First-principles data

At the SOGGA level, GaWI6 in F-43m shows a DOS near EF (about ±0.2 eV) of 0.749 states/eV per atom.
At the DFT-PBEsol level, Ni3Pt2CoFe2 in Pmmm shows a DOS near EF (about ±0.2 eV) of 0.679 states/eV per atom, a near-EF spin polarization of -44.35 % and a largest atomic spin magnetic moment of 2.917 μB.
According to r2SCAN-L, NiPt4Fe4 in I4/mmm (external pressure of 16 GPa) has a DOS near EF (about ±0.2 eV) of 0.934 states/eV per atom, a near-EF spin polarization of -53.26 % and a largest atomic spin magnetic moment of 2.807 μB.
At the DFT-HSE06 level, Cu3Se2 in R32 shows a DOS near EF (about ±0.2 eV) of 0.551 states/eV per atom, a GH of 22.39 GPa, a VRH Young's modulus of 60.57 GPa, an elastic constant C11 of 103.7 GPa, an elastic constant C12 of 50.62 GPa and an elastic constant C13 of 55.73 GPa.